Computed values

CoPt4Be [P4/mmm] was studied in r²SCAN, where its site moments (Co) equals 2.26 μB.
Within r²SCAN, Rh3Fe2Mn [P4/mmm] is found to have a site moments (Mn) of 3.99 μB and a site moments (Fe) of 3.49 μB.